First-principles data

* monoclinic SnSiS2Se2 (C2), neutral missing S atom (V(S)), 30-atom supercell at +3% (001) epitaxial strain ({110} in tetragonal indexing), pure-element chemical potentials: PBEsol+D3(BJ) (remark: doubtful: it includes the strain energy of another functional's geometry) defect formation enthalpy ΔHf 2.00 eV
* monoclinic Pt3IrSi4 (Pm), neutral missing Si atom (V(Si)) (site 4 of 4), 32-atom host supercell, chemical potentials taken from the elemental phases: PET-MAD-S 1.6 (machine-learned potential) defect formation enthalpy ΔHf 1.62 eV
* trigonal WZrSi (P31m), neutral missing Si atom (V(Si)) (next to 3 W and 6 Zr), 27-atom host supercell, chemical potentials taken from the elemental phases: MACE-MPA-0 (machine-learned potential) defect formation enthalpy ΔHf 3.91 eV
* W2Mo2SeTe7 (P3m1), neutral Mo vacancy (site 2 of 2), 36-atom cell, from the pure elements: SevenNet-l3i5 (machine-learned potential) (remark: doubtful: it includes the strain energy of another functional's geometry) defect formation enthalpy ΔHf 1.84 eV
* rhombohedral Hf5CN4 (R-3m), neutral missing Hf atom (V(Hf)) (site 3 of 3), 30-atom host supercell, chemical potentials taken from the elemental phases: DFT-PBE defect formation enthalpy ΔHf 4.57 eV
* orthorhombic ZnMgO2 (Cmmm), neutral Li at an interstitial site (Li(i)), 32-atom host supercell, chemical potentials taken from the elemental phases: DFT-r2SCAN defect formation enthalpy ΔHf 0.46 eV
* Hf3ZrO8 (P-4m2), neutral Zr vacancy, 48-atom cell, from the pure elements: PET-OMat-S (machine-learned potential) defect formation enthalpy ΔHf 15.91 eV
* trigonal ZnCdSrAs2 (P3m1), neutral antisite Zn on the As sublattice (Zn(As)) (next to 3 Cd and 1 Zn), 45-atom host supercell, chemical potentials taken from the elemental phases: DFT-PBEsol (remark: doubtful) defect formation enthalpy ΔHf 2.31 eV
* θ-tantalum nitride, neutral missing Ta atom (V(Ta)), 36-atom simulation cell, N-rich chemical potentials: PET-MAD-S 1.6 (machine-learned potential) defect formation enthalpy ΔHf -1.24 eV
* trigonal Ga6In2Se5S3 (P3m1), neutral antisite In on the S sublattice (In(S)) (site 2 of 3), 48-atom host supercell, chemical potentials taken from the elemental phases: DFT (LDA) (remark: doubtful: it includes the strain energy of another functional's geometry) defect formation enthalpy ΔHf 2.94 eV
* monoclinic lanthanum tantalate (C2/c), neutral missing La atom (V(La)), 24-atom host supercell, chemical potentials taken from the elemental phases: DFT-r2SCAN (remark: doubtful: it includes the strain energy of another functional's geometry) defect formation enthalpy ΔHf 15.32 eV
* tetragonal AlGa4As5 (I-4), neutral Li at an interstitial site (Li(i)), 30-atom host supercell, chemical potentials taken from the elemental phases: PET-OMAD-S (machine-learned potential) defect formation enthalpy ΔHf -0.55 eV